First-principles data

L21 TiRu2Si
functional: WC
N(E) within ~0.4 eV of EF: 0.068 states/eV per atom

SrMgNiGa in R3m
functional: GGA-PBEsol
N(E) within ~0.4 eV of EF: 0.646 states/eV per atom

YCu3Ga2 in P63/mmc, Si substituting for Ga, 1 in 12
functional: LDA
N(E) within ~0.4 eV of EF: 0.423 states/eV per atom

tetragonal molybdenum digermanide, cadmium replacing germanium, 25% Cd-doped
functional: OFR2
N(E) within ~0.4 eV of EF: 0.573 states/eV per atom

FeSi-type PtAl, indium replacing platinum, site fraction 1/16
functional: HISS
N(E) within ~0.4 eV of EF: 0.141 states/eV per atom

RuO2 in Pa-3, Bi substituting for Ru, 25% Bi
functional: r²SCAN
N(E) within ~0.4 eV of EF: 0.567 states/eV per atom

Ta2PdS6 in C2/m, vanadium replacing tantalum, 25% V-doped
functional: r2SCAN+SOC
N(E) within ~0.4 eV of EF: 0.142 states/eV per atom

rock-salt scandium monoselenide, zirconium replacing scandium, site fraction 1/16
functional: GGA-PBEsol
N(E) within ~0.4 eV of EF: 0.624 states/eV per atom

Hf4Nb2C3N3 in P2/m, neutral interstitial carbon, 24 atoms/cell
functional: OFR2
N(E) within ~0.4 eV of EF: 0.281 states/eV per atom

BaMg2InGa in I4mm, neutral magnesium monovacancy, 25 atoms/cell
functional: r²SCAN
N(E) within ~0.4 eV of EF: 0.553 states/eV per atom

BaCaAu10 in Pmmm
functional: r2SCAN+D3(BJ)+SOC
N(E) within ~0.4 eV of EF: 0.350 states/eV per atom

Mo2Ga2C in P63/mmc, Al substituting for Mo, 8.33% Al
functional: SOGGA
N(E) within ~0.4 eV of EF: 0.422 states/eV per atom

Ca2Ni4InSb3 in P-4m2, neutral antimony on the nickel site (site 2 of 3), 30 atoms/cell
functional: HSE
N(E) within ~0.4 eV of EF: 0.344 states/eV per atom

ordered BaIn0.5Ga3.5 in P-4m2, neutral gallium monovacancy (site 2 of 5), 30 atoms/cell
functional: r2SCAN+SOC
N(E) within ~0.4 eV of EF: 0.273 states/eV per atom

In12SnBi3 in P4/mmm
functional: GGA-PBEsol
remark: doubtful
N(E) within ~0.4 eV of EF: 0.472 states/eV per atom

Sc6Sb2P in P-62m, indium replacing antimony, 8.33% In-doped
functional: r²SCAN
N(E) within ~0.4 eV of EF: 1.067 states/eV per atom

Ca2Cu4Zn3Al in P-4m2
functional: SOGGA11
N(E) within ~0.4 eV of EF: 0.447 states/eV per atom

Hf7TiC6N2 in Cm
functional: r²SCAN
N(E) within ~0.4 eV of EF: 0.142 states/eV per atom

TiMoAlC in P63mc
functional: GGA-PBEsol
N(E) within ~0.4 eV of EF: 0.421 states/eV per atom

Ti2MoAu in P4/mmm, neutral molybdenum on the titanium site, 32 atoms/cell
functional: r²SCAN
N(E) within ~0.4 eV of EF: 0.805 states/eV per atom

ScZn2 in P63/mmc
functional: optPBE-vdW
N(E) within ~0.4 eV of EF: 0.874 states/eV per atom

Ba2CuO3 in Immm, nitrogen replacing oxygen (next to 1 Cu), 16.7% N-doped
functional: HISS
N(E) within ~0.4 eV of EF: 0.174 states/eV per atom

Hf2MoZn2 in Cmmm, titanium replacing molybdenum, site fraction 1/7
functional: r2SCAN+SOC
N(E) within ~0.4 eV of EF: 0.716 states/eV per atom

Y2Ir3NiAl4 in P-4m2, neutral interstitial nickel, 30 atoms/cell
functional: LDA
N(E) within ~0.4 eV of EF: 0.545 states/eV per atom

YCu6O8 in Fm-3m, boron replacing oxygen, site fraction 1/32
functional: HSE
N(E) within ~0.4 eV of EF: 0.294 states/eV per atom

Ag9Al2Sn in P4/mmm, neutral silver monovacancy (site 3 of 4), 24 atoms/cell
functional: PBEsol+D3(BJ)
N(E) within ~0.4 eV of EF: 0.326 states/eV per atom

TiTa2Fe3 in P4/mmm, manganese replacing iron (14-fold site), site fraction 1/12
functional: GGA-PBEsol
N(E) within ~0.4 eV of EF: 0.774 states/eV per atom
spin polarization P close to the Fermi level: 49.02 %
total spin magnetic moment of the cell: 5.885 μB
highest spin magnetic moment among all atomic sites: 1.037 μB

YRh2Sn in P4/mmm
functional: SG4
N(E) within ~0.4 eV of EF: 0.602 states/eV per atom

Ca2Zn2SiGe in P-6m2
functional: HISS
remark: doubtful: the average over energy may be far from the value at the Fermi level itself, and can even change the other way
N(E) within ~0.4 eV of EF: 0.159 states/eV per atom

rock-salt gallium telluride in Fm-3m, lead replacing gallium, site fraction 1/27
functional: HSE
remark: doubtful
N(E) within ~0.4 eV of EF: 0.437 states/eV per atom

Ta4NbTe4 in I4/m
functional: HSE12s
N(E) within ~0.4 eV of EF: 0.444 states/eV per atom

BaCaTa2O6 in P4/mmm, neutral Ca vacancy, 40-atom cell
functional: rev-vdW-DF2
N(E) within ~0.4 eV of EF: 0.224 states/eV per atom